Q: What does r²SCAN give for Au5Sn7 [C2/m]?
A: The maximum ρλ over the transport axes is 22.1 ×10⁻¹⁶ Ω m².

Q: What does r2SCAN+U+rVV10 give for NaMn3I8 [R-3m]?
A: The maximum ρλ over the transport axes is 79.1 ×10⁻¹⁶ Ω m² and the transport spin polarization is 100 %.

Q: What does r²SCAN give for Sc5In2Si2 [Cmce]?
A: The maximum ρλ over the transport axes is 43.3 ×10⁻¹⁶ Ω m².

Task: estimate the r2SCAN+rVV10 result for BiSn3S6 [P2_1/m].
Answer: maximum ρλ over the transport axes 250 ×10⁻¹⁶ Ω m²

Task: estimate the r²SCAN result for Ru2Rh4Pd [R-3m].
Answer: maximum ρλ over the transport axes 8.25 ×10⁻¹⁶ Ω m²

Q: What does r²SCAN give for BaMgAg2Ga [Imm2]?
A: The maximum ρλ over the transport axes is 24.6 ×10⁻¹⁶ Ω m².

Task: estimate the r²SCAN result for BaSrIn4 [Imm2].
Answer: maximum ρλ over the transport axes 71.0 ×10⁻¹⁶ Ω m²

Q: What does r²SCAN give for Co4Au2Si7 [C2/m]?
A: The maximum ρλ over the transport axes is 33.2 ×10⁻¹⁶ Ω m².

Q: What does r2SCAN+rVV10 give for RhV2Te6 [C2/m]?
A: The maximum ρλ over the transport axes is 198 ×10⁻¹⁶ Ω m².

Task: estimate the r²SCAN result for Li8Zn2Ge3 [R-3c].
Answer: maximum ρλ over the transport axes 152 ×10⁻¹⁶ Ω m²

Q: What does r²SCAN give for MnFe2Ir5 [Pbam]?
A: The maximum ρλ over the transport axes is 29.5 ×10⁻¹⁶ Ω m².

Q: What does r²SCAN give for Ag12ZnSn3 [P4/mmm]?
A: The maximum ρλ over the transport axes is 12.9 ×10⁻¹⁶ Ω m².